{"formula": "Hg2CdS3 (mercury cadmium sulfide)", "sg": "Cmc21", "xc": "r2SCAN+rVV10", "density [g/cm³]": 6.64, "energy above competing phases [meV/atom]": 32, "cohesive energy [eV/atom]": 2.40}
{"formula": "Sc5SbTe5", "sg": "C2/m", "xc": "rev-vdW-DF2", "density [g/cm³]": 5.54, "energy above competing phases [meV/atom]": 24, "states at Fermi level [per eV per atom]": 0.43}